Within r²SCAN with spin–orbit coupling, tetragonal Ni3Cu (space group I4/mmm, tetragonal) is found to have a magnetic anisotropy constant of -0.32 MJ/m³ and a magnetic anisotropy energy of -0.029 meV per magnetic atom.

tetragonal AgPt2F11 (space group I4/mcm, tetragonal) was studied in r2SCAN meta-GGA, where its spin wave stiffness equals 336 meV Å² and its exchange stiffness equals 1.3 pJ/m.

Within r²SCAN with spin–orbit coupling, cubic V6PtAs (space group Pm-3, cubic) is found to have a magnetic anisotropy constant of 0.096 MJ/m³ and a magnetic anisotropy energy of 0.032 meV per magnetic atom.

Within r2SCAN meta-GGA, recoil-free γ-ray resonance absorption by gold-197 in orthorhombic CaAuGa3 (space group Cmcm, orthorhombic) is found to have a quadrupole splitting (Au) of -1.49 mm/s, a field gradient Vzz (Au) of -13.8 ×10²¹ V/m² and a field gradient's asymmetry (Au) of 0.33.

rhombohedral CsGa7 (space group R-3m, rhombohedral) was studied in r²SCAN with spin–orbit coupling (remark: The undoped crystal's own electrons and holes change the coefficient by 10 μV/K or more up to 10²⁰ per cm³ at 300 K, up to 10²⁰ at 600 K and up to 10²⁰ at 900 K, and the second set's often at heavier doping and lower temperature too. Those values, of which some even have their sign reversed, hang on the overlap, and on giving electrons and holes the same relaxation time. r2SCAN can close a real gap. HSE06 gives these bands no gap), where its undoped conductivity over relaxation time (c, 300 K) equals 18 ×10¹⁸ per Ω m s, its undoped conductivity over relaxation time (c, 600 K) equals 16 ×10¹⁸ per Ω m s and its undoped conductivity over relaxation time (c, 900 K) equals 14 ×10¹⁸ per Ω m s.

Within r2SCAN meta-GGA, recoil-free γ-ray resonance absorption by iridium-193 in orthorhombic LaIrCuAl5 (space group Imm2, orthorhombic) is found to have a quadrupole splitting (Ir) of -0.36 mm/s, a field gradient Vzz (Ir) of -2.25 ×10²¹ V/m² and a field gradient's asymmetry (Ir) of 0.43.

tetragonal MgAs4 (space group P41212, tetragonal) was studied in r2SCAN meta-GGA, where its electron polaron mass equals 1.5 m_e.

hexagonal Sc2O2S (scandium oxysulfide) (space group P63/mmc, hexagonal) was studied in r2SCAN meta-GGA, where its hole Frohlich coupling equals 1.74, its hole polaron binding equals 123 meV and its hole polaron mass equals 1.6 m_e.

trigonal SrZrWO6 (space group P-31c, trigonal) was studied in r2SCAN meta-GGA, where its hole polaron mass equals 15 m_e.

Recoil-free γ-ray resonance absorption by iridium-193 in monoclinic Ni5Ir (space group C2/m, monoclinic) was studied in r2SCAN meta-GGA, where its quadrupole splitting (Ir) equals -0.37 mm/s, its field gradient Vzz (Ir) equals -2.39 ×10²¹ V/m² and its field gradient's asymmetry (Ir) equals 0.10.

The 197Au Mössbauer spectrum of Y2Ni4AuGe3 (space group P-4m2) was studied in r2SCAN meta-GGA, where its quadrupole splitting (Au) equals 0.03 mm/s, its field gradient Vzz (Au) equals 0.29 ×10²¹ V/m² and its field gradient's asymmetry (Au) equals 0.00.

monoclinic TlSrFe2Cl8 (space group C2/m, monoclinic) was studied in HSE06 hybrid DFT, where its sizes of the largest moments within atomic spheres (Fe) equals 4.06 μB and its sizes of the largest moments within atomic spheres (Cl) equals 0.20 μB.

C2H8MnN10 (space group P21) was studied in r²SCAN with spin–orbit coupling, where its magnetic anisotropy constant equals 0.0018 MJ/m³ and its magnetic anisotropy energy equals 0.0023 meV per magnetic atom.

NiB on β-Ga2O3(-201) was studied in r²SCAN with HSE06 band edges (remark: this method failed its lab check), where its electron barrier equals 0.25 eV and its hole barrier equals 3.94 eV.

Within r2SCAN meta-GGA, Y4C2P (space group Cmcm) is found to have an energy above hull of 0.0 meV/atom, a cohesive energy of 5.86 eV/atom, a states at Fermi level of 0.12 per eV per atom and an unenhanced Sommerfeld coefficient of 1.96 mJ/(mol K²).

Within r2SCAN meta-GGA, monoclinic Pt3CuB (space group C2/m, monoclinic) is found to have a quadrupole coupling size (B) of 0.341 MHz and a highest NQR line (B) of 0.171 MHz.

trigonal LaInIrO6 (space group P-31c, trigonal) was studied in r2SCAN meta-GGA, where its field gradient Vzz (Ir) equals 0.94 ×10²¹ V/m², its field gradient's asymmetry (Ir) equals 1, its quadrupole coupling size (Ir) equals 18.5 MHz and its highest NQR line (Ir) equals 10.7 MHz.

Within r²SCAN+rVV10, ThICl (space group P21/m) is found to have an electrons per atom (filled shells, Th 6d) of 2.7, an electrons per atom (filled shells, Th 5f) of 0.5, a band centre from the valence band top (filled shells, Th 5f) of -2.06 eV, an electrons per atom (filled shells, I 5p) of 5.1, a band centre from the valence band top (filled shells, I 5p) of -3.51 eV and an electrons per atom (filled shells, Cl 3p) of 5.2.

Within r2SCAN meta-GGA, orthorhombic Mg2Ru5B4 (space group Pbam, orthorhombic) is found to have a lowest plasmon of 23.78 eV and a width of hyperbolic range of 0.00 eV.

Within r²SCAN with spin–orbit coupling, tetragonal ScZrCo2 (space group P4/mmm, tetragonal) is found to have a magnetic anisotropy constant of 0.11 MJ/m³, a magnetic anisotropy energy of 0.021 meV per magnetic atom and a magnetic anisotropy field of 1.2 T.

tetragonal LaAuIn6 (space group P4/mmm, tetragonal) was studied in r2SCAN meta-GGA, where its quadrupole coupling size (Au) equals 77.6 MHz and its highest NQR line (Au) equals 38.8 MHz.

triclinic Tl2Hg2Se2S (space group P-1, triclinic) was studied in r²SCAN+rVV10, where its field gradient Vzz (Hg) equals 27.7 ×10²¹ V/m², its field gradient's asymmetry (Hg) equals 0.52, its quadrupole coupling size (Hg) equals 259 MHz and its highest NQR line (Hg) equals 135 MHz.

Within r²SCAN with spin–orbit coupling, tetragonal ordered Ta0.5Nb0.5Ni7 (space group P4/mmm, tetragonal) is found to have a magnetic anisotropy constant of 0.36 MJ/m³, a magnetic anisotropy energy of 0.10 meV per magnetic atom, a magnetic anisotropy field of 2.9 T, a magnetic hardness parameter of 2.16 and a bound on the energy product of 19 kJ/m³.

Within r²SCAN with HSE06 band edges, a Ba-on-Sc antisite (BaSc) in monoclinic BaSc2Si3O10 (space group P21/m, monoclinic) (defect formation energy minimized over growth conditions) (remark: further charges may be stable) is found to have a formation energy with Fermi level at valence band top (charge 0) of 2.91 eV and a formation energy with Fermi level at valence band top (charge -1) of 4.51 eV.